Zr2CS MAX phase, biaxial ε∥ = +2.4%, (11-20) plane; GGA-PBE; density of states within about 0.2 eV of the Fermi level 0.208 states/eV per atom
monoclinic Pt2PdNiSi4 [Pm, monoclinic]; LAK; density of states within about 0.2 eV of the Fermi level 0.269 states/eV per atom
CsHg4As3 [P4/mmm]; GGA-PBE; density of states within about 0.2 eV of the Fermi level 0.366 states/eV per atom
IrPtO4 [Cmmm]; PW91; density of states within about 0.2 eV of the Fermi level 0.664 states/eV per atom
Nb3VC2N2 [R3m], on the lattice of Hf3VC2N2; r²SCAN; density of states within about 0.2 eV of the Fermi level 0.487 states/eV per atom
Mn3Ni3Sn2 [Amm2], -2.4% biaxial strain in the (001) plane; GGA-PBEsol; density of states within about 0.2 eV of the Fermi level 0.819 states/eV per atom; spin polarisation near the Fermi level -4.60 %; largest spin moment on one atom 2.227 μB; energy relative to the unstrained cell 12.26 meV/atom; mean in-plane stress, positive in tension -6.704 GPa
InAuO [Cmme], -0.75% biaxial strain in the (001) plane; GGA-PBE (remark: doubtful); density of states within about 0.2 eV of the Fermi level 0.071 states/eV per atom
PdNi3 [C2/m], +2.4% uniaxial strain along [001]; revPBE; density of states within about 0.2 eV of the Fermi level 1.689 states/eV per atom; spin polarisation near the Fermi level -80.43 %; largest spin moment on one atom 0.747 μB
NbO2, sheet, uniaxial Δa/a0 = +0.8%, with a the shortest lattice vector; rev-vdW-DF2 (remark: doubtful: the cells may differ in a second way, such as a distortion that only some of them made, so their differences needn't come from the stated change); density of states within about 0.2 eV of the Fermi level 0.670 states/eV per atom; energy relative to the unstrained cell -0.243 meV/atom; uniaxial stress, positive in tension 0.791 N/m
ScTaC2 [R-3m], -0.8% biaxial strain in the (0001) plane; GGA-PBEsol; density of states within about 0.2 eV of the Fermi level 0.146 states/eV per atom; energy relative to the unstrained cell 2.513 meV/atom; mean in-plane stress, positive in tension -4.478 GPa
SnSeTe [P3m1], on the lattice of PtSeTe; optB88-vdW; density of states within about 0.2 eV of the Fermi level 0.425 states/eV per atom
WC-type ZrTe, biaxial ε∥ = +0.75%, (0001) plane; revPBE (remark: doubtful); density of states within about 0.2 eV of the Fermi level 0.172 states/eV per atom
Ir2PtNiSi4 [Amm2]; r2SCAN+rVV10; density of states within about 0.2 eV of the Fermi level 0.262 states/eV per atom
orthorhombic Ta3Si5 [Pmmm, orthorhombic]; GGA-PBEsol; density of states within about 0.2 eV of the Fermi level 0.357 states/eV per atom
orthorhombic Ti2CSi [Pmm2, orthorhombic], (001) biaxial strain, ε∥ = +2.4%, ε⊥ = 0; GGA-PBEsol; density of states within about 0.2 eV of the Fermi level 0.613 states/eV per atom; mean Fermi velocity 2.268 10⁵ m/s; energy relative to the unstrained cell 15.19 meV/atom; mean in-plane stress, positive in tension 8.239 GPa
tetragonal TiNb2N3 [I4/mmm, tetragonal], -2% [110] uniaxial strain; GGA-PBE; density of states within about 0.2 eV of the Fermi level 0.462 states/eV per atom; energy relative to the unstrained cell 8.945 meV/atom; uniaxial stress, positive in tension -13.80 GPa
monoclinic Pb2Ge2Se3Te3 [Cm, monoclinic]; r2SCAN+rVV10; density of states within about 0.2 eV of the Fermi level 0.510 states/eV per atom
9R Li [R-3m, rhombohedral], +2% [0001] uniaxial strain; BLYP; density of states within about 0.2 eV of the Fermi level 0.488 states/eV per atom; mean Fermi velocity 7.755 10⁵ m/s; energy relative to the unstrained cell 0.620 meV/atom; uniaxial stress, positive in tension 0.584 GPa
WReS4, sheet, uniaxial Δa/a0 = +2%, with a the shortest lattice vector; LDA; density of states within about 0.2 eV of the Fermi level 0.538 states/eV per atom; energy relative to the unstrained cell 3.225 meV/atom; uniaxial stress, positive in tension 1.736 N/m
cubic NiFe2 [Fm-3m, cubic]; WC; density of states within about 0.2 eV of the Fermi level 1.134 states/eV per atom; mean Fermi velocity 2.544 10⁵ m/s; spin polarisation near the Fermi level -69.69 %; largest spin moment on one atom 2.718 μB
L12 Pt3Zn [Pm-3m]; GGA-PBEsol; density of states within about 0.2 eV of the Fermi level 0.896 states/eV per atom; shear modulus (Hill average) 82.75 GPa; Young's modulus (Hill average) 223.4 GPa; elastic constant C11 317.7 GPa; elastic constant C12 212.8 GPa; elastic constant C44 112.3 GPa
cubic YRuBi [F-43m, cubic]; vdW-DF2; density of states within about 0.2 eV of the Fermi level 1.426 states/eV per atom; mean Fermi velocity 2.912 10⁵ m/s; shear modulus (Hill average) 26.17 GPa; Young's modulus (Hill average) 70.01 GPa; elastic constant C11 114.2 GPa; elastic constant C12 50.69 GPa
orthorhombic PdCuCoSn [Pmm2, orthorhombic]; GGA-PBEsol; density of states within about 0.2 eV of the Fermi level 0.920 states/eV per atom; spin polarisation near the Fermi level -49.11 %; largest spin moment on one atom 0.960 μB
monoclinic TiSnS2Se2 [Pm, monoclinic], constrained to the HfSnS2Se2 lattice; PBE+D3(BJ); density of states within about 0.2 eV of the Fermi level 0.260 states/eV per atom